Computed values

r2SCAN+U run on Ni2PtGeO6 (space group R3, No. 146) finished: ΔEf = -1.2 eV per atom
r2SCAN+U run on BeAlTiO4 (space group Pnma) finished: ΔEf = -3.2 eV per atom
r2SCAN+rVV10 run on tetragonal PbO finished: ΔEf = -1.3 eV per atom [experiment: formation enthalpy -217.3 kJ/mol (litharge, 298 K)]
DFT (r2SCAN) run on Mo3O6F2 (space group P2/m, No. 10) finished: ΔEf = -2.2 eV per atom
DFT (r2SCAN) run on YbIr4Ge2P10 (space group C2/m) finished: ΔEf = -0.7 eV per atom
r2SCAN+U run on CuPt2TiO7 (space group P-1, No. 2) finished: ΔEf = -1.4 eV per atom
DFT (r2SCAN) run on LaPd4Ag (space group Cmmm, No. 65) finished: ΔEf = -0.6 eV per atom
r2SCAN+U run on TiGeO4 (space group Cmmm, No. 65) finished: ΔEf = -2.6 eV per atom
DFT (PBEsol) run on Nb5BeSi2 (space group I4/mcm, No. 140) finished: ΔEf = -0.5 eV per atom
r2SCAN+rVV10 run on TlAgAlOF5 (space group Imma, No. 74) finished: ΔEf = -2.4 eV per atom
DFT (r2SCAN) run on CuAlTe2 (space group I-42d, No. 122) finished: ΔEf = -0.4 eV per atom
r2SCAN+rVV10 run on GeSi2As3 (space group Cm, No. 8) finished: ΔEf = -0.1 eV per atom